DFT results

## α-cristobalite SiO$_{2}$(101) surface with 4.9 single silanol groups per nm², band of the antisymmetric C-H stretch of CH3 bonded to O (6 modes per cell) at the reacting site after the step Hf-O-H* + Ti(OMe)4 → Hf-O-Ti(OMe)3* + MeOH (earlier: HfCl4 binds at O-H and loses Cl as HCl, then H2O replaces the grafted group's Cl with OH, releasing HCl (three times)), 1.6 nm² cell
r²SCAN+rVV10 results
remark: such values missed their lab check in r2SCAN+rVV10; the product may have lower forms
ω$_{harm}$ (lowest mode of the band): 3059 1/cm
max. harmonic freq. in the band: 3099 1/cm